Simulation summary

formula, case, method, remark, result
bare amorphous InGaZnO4, "surface Zn atom (bonded to 4 O; 1.6 Å below the adsorbate-free surface's top heavy atom) beside reacted Ta(NMe2)5 (split into C8H24N4Ta (on Ga and O) and C2H6N (on Ga)), coverage 0.86 per nm²", r2SCAN ΔSCF on r2SCAN+rVV10 geometries, "its lab check passed, but had no case like this; one small patch, and a learned potential made the glass; other products may be lower", binding energy offset of the zinc 2p3/2 photoemission peak from the substrate's own peak -0.12 eV; initial-state part of BE(Zn 2p3/2) − BE(substrate Zn 2p3/2) -0.09 eV; relaxation contribution to the Zn 2p3/2 chemical shift with respect to the substrate peak -0.03 eV
hydroxylated wurtzite ZnO(0001) (5.6 bridging OH/nm²), "surface Zn atom (bonded to 3 O, and to Cl of the adsorbate; 1.3 Å below the adsorbate-free surface's top heavy atom) beside intact adsorbed MoO2Cl2, surface coverage 0.92 nm⁻²", PBEsol ΔSCF on r2SCAN+rVV10 geometries, "its lab check passed, but had no case like this; the slab has an unscreened polarization field; partly dissociated, with a bond stretched by over 18%; the slab's own field lowers the top's lines by roughly 0.2 eV against the substrate's; a bond of the surface opens", binding energy offset of the zinc 2p3/2 photoemission peak from the substrate's own peak 0.32 eV